According to PW91, an ultrathin sheet of gallium telluride has a calculated band gap of 1.6 eV.